First-principles data

When TaNbS5 in Amm2 (at 1.5 GPa) is calculated with DFT-PBE, the mean density of states in a window of roughly ±0.2 eV centred on E_F is 0.570 states/eV per atom.

We ran MACE-MPA-0+D3(BJ) (machine-learned potential) on cubic SnBaO₃ (Pmmm initial structure) and found that its bulk modulus is 140 GPa. Measurements on SnBaO3 (Pm-3m) find a bulk modulus of 146 GPa (cubic, ceramic).